CaLa2RhS2O4 (P-1); r2SCAN meta-GGA (remark: doubtful: the cell and its end members may not have kept one structure); formation energy referenced to the R-3 phases of CaLa2RhO6 and CaLa2RhS6 16.55 meV per atom